{"formula": "BaZnFeH6", "sg": "F-43m, cubic", "xc": "HSE06", "computed bandgap energy [eV]": 2.5}
{"formula": "Zr2TiPdSi4", "sg": "Pm, monoclinic", "case": "ε_biax = -2.4% in the (010) plane", "xc": "r²SCAN", "largest Zr–ligand distance in the first coordination shell [Å]": 2.863, "lattice strain Δd/d0 of the (010) planes [%]": 1.918}
{"formula": "FePd2Pt", "sg": "Fmmm, orthorhombic", "case": "NSP calculation", "xc": "r²SCAN", "remark": "doubtful: it includes the strain energy of another functional's geometry", "energy difference E − E(FM start) [meV per Fe atom]": 1980}
{"formula": "Rb2RuHgF6", "sg": "Fm-3m, cubic", "xc": "SevenNet-l3i5 (machine-learned potential)", "atomic volume [Å3/atom]": 22}
{"formula": "Sn3GeO4", "sg": "Cm, monoclinic", "case": "at p = 8 GPa", "xc": "GW (G0W0 from PBE)", "computed direct gap Eg,dir [eV]": 1.785}
{"formula": "NaAuB2Te4", "sg": "I422", "xc": "PBEsol", "mean density of states in a window of roughly ±0.2 eV centred on EF [states/eV per atom]": 0.245}
{"formula": "FeCoB2", "sg": "Pmn21, orthorhombic", "xc": "LDA", "mean density of states in a window of roughly ±0.2 eV centred on EF [states/eV per atom]": 0.655, "spin polarization near the Fermi level [%]": -68.56, "maximum local spin moment [Bohr magnetons]": 1.024}
{"formula": "RhCoAs", "sg": "Pnma, orthorhombic", "case": "uniaxially strained by +1.2% along [010]", "xc": "PBEsol", "mean density of states in a window of roughly ±0.4 eV centred on EF [states/eV per atom]": 0.858, "spin polarization near the Fermi level [%]": -20.54, "maximum local spin moment [Bohr magnetons]": 0.342}